21R-SiC [R3m], -1% uniaxial strain along [1-100]
functional: PET-MAD-S 1.6 (machine-learned potential)
energy relative to the unstrained cell: 1.380 meV/atom
uniaxial stress, positive in tension: -4.289 GPa

wurtzite InP [P6_3mc, hexagonal], under biaxial strain of -0.8% in the (10-10) plane
functional: DFT (PBEsol)
energy relative to the unstrained cell: 1.288 meV/atom
mean in-plane stress, positive in tension: -1.010 GPa

tetragonal HfZr4Zn [P4/mmm, tetragonal], under biaxial strain of +1.5% in the (100) plane
functional: PET-OMat-S (machine-learned potential)
energy relative to the unstrained cell: 4.271 meV/atom
mean in-plane stress, positive in tension: 2.010 GPa

D022 TaPd3 [I4/mmm], +2.4% uniaxial strain along [100]
functional: SevenNet-l3i5 (machine-learned potential)
energy relative to the unstrained cell: 2.971 meV/atom
uniaxial stress, positive in tension: 2.605 GPa

Ag13In3 [Amm2], -1% uniaxial strain along [100]
functional: MACE-MPA-0 (machine-learned potential)
energy relative to the unstrained cell: 0.173 meV/atom
uniaxial stress, positive in tension: -0.284 GPa

D023 MnPd3 [I4/mmm], +2% biaxial strain in the (100) plane
functional: CHGNet 0.3.0 (machine-learned potential)
energy relative to the unstrained cell: 1.729 meV/atom
mean in-plane stress, positive in tension: 0.749 GPa

hexagonal Mo4AuGeC2 [P-6m2, hexagonal], under uniaxial strain of -0.8% in the [11-20] direction
functional: PET-OMAD-S (machine-learned potential)
energy relative to the unstrained cell: 0.603 meV/atom
uniaxial stress, positive in tension: -1.744 GPa

tetragonal RhPd4Zn5 [P4/mmm, tetragonal], under uniaxial strain of +1% in the [001] direction
functional: MACE-MPA-0 (machine-learned potential)
energy relative to the unstrained cell: 0.133 meV/atom
uniaxial stress, positive in tension: 0.280 GPa

CoPt7 [I4/mmm], +0.8% biaxial strain in the (001) plane
functional: EAM (force field)
energy relative to the unstrained cell: 1.445 meV/atom
mean in-plane stress, positive in tension: 1.962 GPa

tetragonal LaFe4Al8 [I4/mmm, tetragonal], under biaxial strain of -2.25% in the (001) plane
functional: DFT (PBEsol)
energy relative to the unstrained cell: 15.00 meV/atom
mean in-plane stress, positive in tension: -7.310 GPa

cubic SiO2 [Ia-3d, cubic], under biaxial strain of -1.5% in the (111) plane
functional: PET-OMAD-S (machine-learned potential)
energy relative to the unstrained cell: 2.363 meV/atom
mean in-plane stress, positive in tension: -1.257 GPa

hexagonal IrCo5 [P-62m, hexagonal], +2.4% shear deformation between [1-100] and [0001]
functional: MACE-MPA-0 (machine-learned potential)
energy relative to the unstrained cell: 1.756 meV/atom
shear stress: 2.023 GPa